crystal, symmetry, case, theory, result
zinc-blende GaP, -, calcium-on-gallium substitution (CaGa), HSE06 hybrid DFT, "nearest-neighbour Ca–P distance, charge state +1 2.70 Å; displacement of Ca from the lattice site in charge state +1 0.95 Å; nearest-neighbour Ca–P distance, charge state 0 2.61 Å; displacement of Ca from the lattice site in charge state 0 0.67 Å; nearest-neighbour Ca–P distance, charge state -1 2.59 Å; displacement of Ca from the lattice site in charge state -1 0.20 Å"
Ga3AlP4, P-43m, "calcium-on-aluminum substitution (CaAl), ordered alloy", r2SCAN meta-GGA, "nearest-neighbour Ca–P distance, charge state 0 2.67 Å; displacement of Ca from the lattice site in charge state 0 0.32 Å; nearest-neighbour Ca–P distance, charge state -1 2.66 Å; displacement of Ca from the lattice site in charge state -1 0.04 Å"